{"formula": "the reaction CH3NH2* → CH3NH* + H* on Ni/Si-terminated NiSi(111)", "xc": "r²SCAN+rVV10//rev-vdW-DF2", "remark": "not checked against measurements", "reaction energy (each species adsorbed separately) [eV]": -0.43}
{"formula": "the reaction COOH* → CO2* + H* on Mo(111)", "xc": "RPBE//rev-vdW-DF2", "remark": "not checked against measurements", "reaction energy (each species adsorbed separately) [eV]": -1.08}
{"formula": "reaction Al(hfac)(CH3)2* → Al(CH3)2* + hfac* on Al-terminated θ-CuAl2(001)", "case": "hfac: hexafluoroacetylacetonate", "xc": "RPBE//rev-vdW-DF2", "remark": "this method puts whole depositions too far uphill; the surface itself rearranges", "reaction energy (each species adsorbed separately) [eV]": 0.34}
{"formula": "reaction Ru(tmm)(CO)3* + O* → Ru(CO)3* + CH2C(CH2)CH2O* on Ru(10-15)", "case": "tmm: trimethylenemethane", "xc": "RPBE//rev-vdW-DF2", "remark": "this method puts whole depositions too far uphill", "reaction energy (each species adsorbed separately) [eV]": 0.07}